Computed values

| Crystal | Space group | Method | Lowest q = 0 optical phonon frequency ν_opt (minus sign if imaginary) [cm^-1] | Direction-averaged optical dielectric constant | Directionally averaged long-wavelength refractive index |
|---|---|---|---|---|---|
| TlLi2SbBr6 | R-3 | DFT-PBEsol | 33.01 | 4.392 | 2.096 |